Computed values

- Ti₆InAlC₂ (P4/mmm): DFT (r2SCAN) density of states within about 0.2 eV of the Fermi level 0.594 states/eV per atom
- Fe2Au3Ni3 (Pmmm): PET-OMat-S (machine-learned potential) formation energy 0.10 eV/atom
- Nb₃V₃As₂ (R32), uniaxial strain ∥ [11-20]: +1.6%: PW91 (remark: doubtful) density of states within about 0.2 eV of the Fermi level 0.568 states/eV per atom
- Ca2PH (P3m1), on the lattice of Sr2PH: DFT (LDA) calculated band gap 1.87 eV
- rhombohedral Bi (R-3m), at 4.5 GPa: SevenNet-l3i5 (machine-learned potential) (remark: without LO-TO splitting) highest zone-center phonon 88 cm-1 [experimental value: Bi (A7, R-3m) at ambient pressure: highest zone-centre phonon = 2.9 THz (A1g mode, pump-probe coherent phonon)]
- Ge9Si (I-4m2), +1.5% shear strain between [100] and [001]: r²SCAN+rVV10 calculated band gap 0.38 eV
- rock-salt SnSe, uniaxial strain ∥ [001]: -0.75%: DFT (PBEsol) energy relative to the unstrained cell 0.789 meV/atom, uniaxial stress, positive in tension -1.147 GPa
- W₃MoS₅Se₃ (Pm), 4 GPa: GFN1-xTB (tight binding) calculated band gap 1.26 eV